First-principles data

SrCaPt2Zn2 (P-3m1) / DFT (r2SCAN) / spectral extent of optical hyperbolicity: 0.00 eV / average interband dielectric loss factor ε″ over the 800–2500 nm band: 19
MnCu₂F₈ (Fmm2) / r2SCAN+U / minimum Mn–F interatomic distance: 1.77 Å / minimum Cu–F interatomic distance: 1.83 Å
LaCa₂SrTe₄ (P2/m) / r2SCAN+rVV10 / volume-normalized absorption cross section of a small nanosphere in water (400–700 nm): 1.8 μm²/μm³ / volume-normalized absorption cross section of a small nanosphere in water (700–1350 nm): 11 μm²/μm³
Cr₅RbO₈ (C2/m) / r2SCAN+U / hole mass along the b-axis: 3.1 mₑ / hole mass mh at 24 degrees from [101]: 4.3 mₑ
Au₃AgMg₄ (R3̄m) / DFT (r2SCAN) / optical reflectivity R at 450 nm: 86 % / optical reflectivity R at 550 nm: 87 % / optical reflectivity R at 633 nm: 86 % / optical reflectivity R at 650 nm: 85 %
AlPt₂ (Pnma) / DFT (r2SCAN) / C11: 321 GPa / C12: 179 GPa / C13: 159 GPa / C22: 330 GPa / C23: 192 GPa / C33: 313 GPa
HgSb₂Se₄ (C2/m) / r2SCAN+rVV10 / average Bader volume per Hg atom: 25.1 Å³ / average Bader volume per Sb atom: 24.1 Å³ / average Bader volume per Se atom: 30.5 Å³
Fe₂MgKCl₈ (C2/m) / r2SCAN+U+rVV10 / Fermi-level DOS projected onto Fe 3d orbitals (per eV per Fe atom): 3.59 / Fermi-level DOS projected onto Cl 3p orbitals (per eV per Cl atom): 0.19
UPb₂K₃Se₆ (C2/m) / r2SCAN+rVV10 / a-axis hole effective mass: 0.73 mₑ / hole mass along the b-axis: 0.77 mₑ
In₈As (I4/mmm) / DFT (r2SCAN) / CIE L*: 93 / CIELAB red-green coordinate a*: 0.00 / CIE b*: 2 / CIELAB chroma C*: 2
Tl₂Rb₂PoO₆ (C2/m) / DFT (r2SCAN) / hole effective mass at 7° from the normal to the bc plane: 7.0 mₑ / hole mass along the b-axis: 8.5 mₑ / hole effective mass at 7° from the c axis: 42 mₑ
Sn₄Sr₄Ba₃ (Immm) / DFT (r2SCAN) / B0: 26 GPa
Zn₆Pd₅Ni (Cmmm) / DFT (r2SCAN) / electronic DOS at the Fermi energy: 0.22 per eV per atom
InPt₄Sr₂Sb₃ (P4̄m2) / DFT (r2SCAN) / EFG Vzz (Sr): -1.18 ×10²¹ V/m² / electric field gradient asymmetry η at the strontium nucleus: 0.63 / magnitude of the Sr quadrupole coupling constant: 8.67 MHz / highest ν_NQR(Sr): 1.40 MHz / EFG Vzz (In): -6.82 ×10²¹ V/m² / electric field gradient asymmetry η at the indium nucleus: 0.00
C-type RhP₃O₉ / DFT (r2SCAN) / Pugh's ductility index (B/G): 1.41 / longitudinal acoustic velocity: 6.01 km/s / shear-wave speed cs: 3.63 km/s / mean acoustic wave velocity: 4.01 km/s / characteristic Debye temperature Θ: 522 K / minimum phonon thermal conductivity: 1.4 W/mK
Na7O2At3 (I4/mmm) / DFT (r2SCAN) / ⟨q_Bader⟩(Na): 0.84 e / ⟨q_Bader⟩(O): -1.62 e / ⟨q_Bader⟩(At): -0.88 e